symmetric tilt grain boundary (201)[010] of C11b-type WSi₂; LAK + Landauer transport (remark: the same calculation in r2SCAN missed its lab check on pure metals' clean boundaries; a lower structure may exist; sensitive to the cell, as the crystal has few channels); specific resistance: 6.04 fΩ m²; mean electron reflection probability: 44.5 %; Landauer conductance per area: 0.07368 ×10¹⁵ S/m²
a-InGaZnO (In:Ga:Zn = 1:1:2), O atom (bonded to 1 In, 1 Ga and 2 Zn at 1.87 to 2.18 Å), non-defective cell, melt-quench realization 1; r2SCAN (remark: such values missed their lab check; a learned potential made the glass); quadrupole coupling C_Q of ¹⁷O: -2.87 MHz; field-gradient asymmetry η: 0.59
gaseous ZnH(OSiMe3), name: hydrido(trimethylsiloxo)zinc; ωB97X-D3(BJ); Zn-H distance (center to ligand): 1.514 Å; Zn-O distance: 1.764 Å; H-Zn-O angle: 178 degrees
aqueous-phase silicon–nitrogen bond scission by HF with H₃O⁺ participation in silicon oxynitride modeled as the Si(NHSiH₃)(OSiH₃)(OH)-NHSiH₃ cluster, 3 extra explicit H2O, [preassociated etchant] = 1 M, associative mechanism; r2SCAN-D4/SMD//B3LYP-D4 (remark: this method missed its lab check; ωB97M-V's Si-N barriers are far below those from measured etch rates); Gibbs energy barrier at 25 °C (largest rise from the reactants or any minimum reached first): 29.4 kJ/mol; log10 of the Eyring rate per bond in s⁻¹ (25 °C, 1 mol/L of preassociated etchant): 7.6
Zr [No. 194], sulfur on a zirconium site at an I2-type (0001) stacking fault; r2SCAN (remark: this method missed its lab check; the reference site may not be converged; a lower structure may be missing; may be too low, as whole planes slid); change in the fault energy per 1% of sites (estimated for a dilute random solution): -30.1 mJ/m²
amorphous HfO₂ surface bearing 6.7 OH groups per nm², reaction [C5H7O2]* + Ru(tmm)(CO)3 → [C5H7O2]Ru(tmm)(CO)2* + CO (Ru(tmm)(CO)3 = tricarbonyl(trimethylenemethane)ruthenium) at a full inhibitor layer of acetylacetone (enol) (bound by Hacac + OH* → C5H7O2* + H2O; 3.3 per nm²), 1.19 nm² periodic slab model; optB88-vdW//r2SCAN+rVV10 (remark: not checked against measurements; one patch of a glass that a learned potential made); transition-state energy (relative to the separated reactants): 1.48 eV; activation barrier (from the adsorbed state): 2.20 eV; reaction energy (from the separated reactants to the adsorbed products): 1.08 eV; reaction energy (from the separated reactants to the separated products): 1.16 eV
SiH₄ on unpassivated, bare Ni(111), coverage 1.20 per nm², reacted: split into SiH3 (on Ni) and H (on Ni), 1 Si-H bond opened; r2SCAN+rVV10 (remark: this method missed its lab check); reactive adsorption energy from the gas (negative if exothermic): -2.45 eV
indium zinc oxide (amorphous, 5 In per 1 Zn), O atom (of a hydroxyl; neighbours In at 2.14 Å (which has 5 O), Zn at 2.46 Å (5 O), In at 2.48 Å (6 O), In at 2.52 Å (6 O); H at 1.012 Å; 1.01 Å from the defect) at interstitial H (charge -1; as a hydroxyl; nearest metals In at 2.6 Å, In at 2.7 Å, In at 2.8 Å, In at 2.9 Å and In at 2.9 Å); HSE06 ΔSCF on r2SCAN geometries (remark: a learned potential made the glass; it may ionize in a larger cell; metals trap two of the electrons, and in HSE06 such forms are almost never as stable as charge +1; includes a lasting rearrangement of the glass; without the cell's charged background, about 0.2 eV higher per unit of positive charge); core-level O 1s binding-energy shift (relative to its element's mean in the defect-free film): 1.40 eV